Simulation summary

DFT (r2SCAN) predicts that hexagonal Cs [#194] has a mean Bader charge (Cs) of 0.02 e.
DFT (r2SCAN) predicts that triclinic MgTiO$_{3}$ [#2] has a distance to the next valence band of 0.07 eV.
r2SCAN with spin–orbit coupling gives monoclinic Na$_{2}$Re$_{3}$S$_{6}$ [#15] a valence spin splitting of 0.00 meV, a valence spin splitting coefficient α of 0.00 eV Å, a conduction spin splitting of 0.00 meV and a conduction spin splitting coefficient α of 0.00 eV Å.
DFT (r2SCAN) gives monoclinic Cr$_{2}$NiRh$_{6}$ [#12] a formation energy of -0.1 eV/atom.